Simulation summary

formula & space group & system & functional & remark & surface formation energy [J/m2] & experimental value \\
\hline
beta-CuAlO2 (100) surface & - & 13.0 Å slab & PBEsol & - & 1.08 & - \\
W2Mo (001) surface & I4/mmm & 9.5 Å slab & PW91 & doubtful: it includes the strain energy of another functional's geometry & 3.92 & - \\
WC-type NbN (11-20) surface & - & 8.8 Å slab & PBE & doubtful: it includes the strain energy of another functional's geometry & 2.97 & - \\
NiAs-type MnTe (10-10) surface & - & 14.6 Å slab & PBE & not the ground state & 0.41 & - \\
CdTe (110) surface & - & 9.3 Å slab & PBE & - & 0.20 & - \\
Al2CTe (11-20) surface & R3m & 16.3 Å slab & PBE+D3(BJ) & doubtful: it includes the strain energy of another functional's geometry & 0.46 & - \\
rocksalt TiC (001) surface & Fm-3m & 17.2 Å slab & MEAM (force field) & - & 2.97 & TiC (Fm-3m): mean surface energy = 1.19 J/m² (polycrystal) \\
VMoN2 (11-20) surface & P-6m2 & 6.9 Å slab & r²SCAN & - & 2.63 & - \\
C54 TiGe2 & Fddd & (010) surface, 4.3 Å film & PET-OMat-S (machine-learned potential) & - & 1.36 & - \\
Sc3Y2N5 (110) surface & I4/mmm & 9.4 Å slab & r2SCAN+D3(BJ)-ATM & doubtful: it includes the strain energy of another functional's geometry & 1.26 & - \\
Al2AsN (010) surface & Cm & 7.1 Å slab & LDA & doubtful: it includes the strain energy of another functional's geometry & 0.63 & - \\
zinc-blende CuCl & F-43m & (110) surface, 9.4 Å film & r2SCAN+D3(BJ) & doubtful: it includes the strain energy of another functional's geometry & 0.20 & - \\